First-principles data

Crystal, Space group, System, Functional, Remark, Result
tetragonal Ca3 La1 Mg4, #123, "(110) surface plane, t_film = 5.5 Å", r2SCAN+SOC, doubtful, density of states within about 0.2 eV of the Fermi level 0.830 states/eV per atom
tetragonal Cu1 Y3, #123, -, SOGGA, -, density of states within about 0.2 eV of the Fermi level 1.402 states/eV per atom; mean Fermi velocity 2.331 10⁵ m/s
AuIn8, I4/mmm, -, r2SCAN+SOC, -, density of states within about 0.2 eV of the Fermi level 0.410 states/eV per atom
orthorhombic Ag4 Au3, #71, "(010) surface plane, t_film = 6.1 Å", hybrid DFT (HSE06), doubtful, density of states within about 0.2 eV of the Fermi level 0.308 states/eV per atom
monoclinic Mo2 Ta5, #12, "(001) surface plane, t_film = 14.3 Å", DFT (r2SCAN), -, density of states within about 0.2 eV of the Fermi level 0.798 states/eV per atom
orthorhombic Si1 Ta2, #62, "(100) surface plane, t_film = 6.7 Å", hybrid DFT (HSE06), -, density of states within about 0.2 eV of the Fermi level 0.486 states/eV per atom
Zr3Al2O, P4132, "(001) surface, 3.7 Å film", DFT (r2SCAN), -, density of states within about 0.2 eV of the Fermi level 0.836 states/eV per atom
tetragonal As1 Ba1 Bi1 Cu1, #129, "(100) surface plane, t_film = 4.4 Å", hybrid DFT (HSE06), doubtful, density of states within about 0.2 eV of the Fermi level 0.335 states/eV per atom
rhombohedral C3 Nb1 Ta1 Ti2, #160, "(11-20) surface plane, t_film = 6.2 Å", r2SCAN+SOC, -, density of states within about 0.2 eV of the Fermi level 0.574 states/eV per atom
tetragonal Ag1 Hf3 Mn2, #123, -, DFT (PBEsol), -, density of states within about 0.2 eV of the Fermi level 0.811 states/eV per atom
Cu3Ge, I4/mmm, "(100) surface, 7.3 Å film", DFT-LDA, -, density of states within about 0.2 eV of the Fermi level 0.361 states/eV per atom
tetragonal Al4 La1 Nb2, #139, "(100) surface plane, t_film = 3.5 Å", DFT (r2SCAN), -, density of states within about 0.2 eV of the Fermi level 1.195 states/eV per atom
MnNi3, P63/mmc, "(0001) surface, 8.1 Å film", DFT (PBEsol), -, density of states within about 0.2 eV of the Fermi level 1.425 states/eV per atom; spin polarisation near the Fermi level -22.50 %; largest spin moment on one atom 3.470 μB
monoclinic Br6 Ir1 K2, #12, "(001) surface plane, t_film = 17.8 Å", DFT (r2SCAN), -, density of states within about 0.2 eV of the Fermi level 0.505 states/eV per atom; spin polarisation near the Fermi level -87.15 %; largest spin moment on one atom 0.577 μB
hexagonal Hf1 N2 Zr1, #194, "(11-20) surface plane, t_film = 4.8 Å", hybrid DFT (HSE06), -, density of states within about 0.2 eV of the Fermi level 0.263 states/eV per atom
FeIr2Rh, Pmm2, -, LDA+SOC, not the ground state, "density of states within about 0.2 eV of the Fermi level 1.187 states/eV per atom; largest spin moment on one atom 1.903 μB; largest orbital moment on one atom, in size 0.094 μB"